Compound	Space group	Case	Theory	Remark	Result	measured
Ta2MnFe (110) surface	P4/mmm, no. 123	4.3 Å film	PBEsol+SOC	doubtful	work function 4.6 eV	-
SrMgAg2Ga2 (11-20) surface	P-3m1, no. 164	9.0 Å film	DFT-r2SCAN	-	mean distance to the nearest neighbour 2.778 Å; distance between the film's outermost nuclei 6.874 Å; shortest distance between two atoms 2.609 Å	-
Cu4Si (110) surface	I4/m, no. 87	4.0 Å film	DFT-r2SCAN	-	density of states within about 0.2 eV of the Fermi level 0.476 states/eV per atom	-
TaRh4Al5	P4/mmm, no. 123	-	MACE-MPA-0 (machine-learned potential)	-	bulk modulus 200 GPa	-
Ba2LaRh (101) surface	P4/nmm, no. 129	12.0 Å film	HSE12s	-	calculated band gap 0.0 eV	-
w-BN	P63mc	Ga substituting for B, 1 in 36	GW (G0W0@r²SCAN)	-	calculated widest gap near the Fermi level 6.578 eV; calculated gap between filled and empty levels 6.578 eV	undoped BN (h-BN, P63/mmc): band gap 6.1 eV
Ca3MgS3O	Amm2	-	DFT-r2SCAN	-	density 2.539 g/cm³; mean distance to the nearest neighbour 2.350 Å; lattice constant a 3.938 Å; lattice constant b 10.13 Å; lattice constant c 8.415 Å; mean distance from O to its 6 nearest neighbours 2.725 Å	-
TaNiGa	P-6m2	(11-20) surface, 6.2 Å film	PBEsol+DMFT	-	largest lasting moment of a d shell in the paramagnet 0.118 μB; largest instantaneous moment of a d shell 1.065 μB; mass enhancement of the quasiparticles 1.173	-
IrIn2	Fm-3m	(110) surface, 6.7 Å film	DFT-r2SCAN	-	mean distance to the nearest neighbour 2.708 Å; distance between the film's outermost nuclei 4.464 Å; shortest distance between two atoms 2.677 Å	-
RuO2 (100) surface	C2/m, no. 12	13.8 Å film	DFT-HSE06	doubtful: it includes the strain energy of another functional's geometry	surface energy 1.2 J/m²	-
Y2Pt4InAl	P-3m1, no. 164	-	WC	doubtful: it includes the strain energy of another functional's geometry	formation energy -1.1 eV per atom	-
Al2GeSe (110) surface	I-42d, no. 122	6.1 Å film	r²SCAN+rVV10	doubtful: it includes the strain energy of another functional's geometry	surface energy 0.9 J/m²	-
ScAuSn (10-10) surface	P6_3mc, no. 186	11.8 Å film	DFT-r2SCAN	-	work function 4.6 eV	-
CdI2	P-3m1, no. 164	2D sheet, 4 layers	HSE06+D3	-	electron affinity 3.7 eV	-
PtCu2 (10-10) surface	P-3m1, no. 164	4.6 Å film	DFT-PBEsol	-	work function 5.2 eV	-
ScZr2N3	-	(10-10)-cut slab, about 11 Å thick ({211} on the underlying cubic axes), with C for the outermost N	DFT (LDA)	-	work function 4.2 eV	-
Pt2SSe2Te	Pm, no. 6	antimony atom occupying a tellurium lattice site (site 2 of 2), 1 in 4	PET-OMAD-S (machine-learned potential)	doubtful: it includes the strain energy of another functional's geometry	substitution energy -0.1 eV	-
Cu6MoO8	Pm-3, no. 200	phosphorus atom occupying an oxygen lattice site, 1 in 16	DFT-r2SCAN	-	largest spin moment on one atom 0.877 μB	-
Ta2WMoSe8	P1, no. 1	neutral antisite tungsten on the selenium sublattice (site 5 of 8), 24-atom cell, from the pure elements	MACE-MPA-0 (machine-learned potential)	doubtful: it includes the strain energy of another functional's geometry	formation energy 4.9 eV	-
AgAuSn8	P2/c, no. 13	-	MS2	-	density of states within about 0.4 eV of the Fermi level 0.435 states/eV per atom	-
Ca	-	(0001)-cut slab, about 13 Å thick	DFT-r2SCAN	-	work function 3.2 eV	-
La8P3NS3	R-3m, no. 166	tellurium atom occupying a phosphorus lattice site, 1 in 6	PET-OMAD-S (machine-learned potential)	-	substitution energy 0.3 eV	-
SrNiGe2	P2/m, no. 10	neutral vacant germanium site (site 3 of 3), 32-atom cell, from the pure elements	AM05	doubtful: it includes the strain energy of another functional's geometry	formation energy 1.9 eV	-
Ga3As2Sb	P-4m2, no. 115	neutral antisite antimony on the arsenic sublattice (site 3 of 3), 24-atom cell	DFT-r2SCAN	-	mean outward shift of the defect site's first shell of neighbours 0.120 Å; largest shift of a host atom 0.122 Å	-